r²SCAN predicts that a (120) slab of Cu₂AgPS₄ [Pmn2₁] has a surface energy per unit area of 0.22 J/m².

r²SCAN gives YZr2N [Cmmm] a total magnetic moment per atom of 0.00 Bohr magnetons per atom.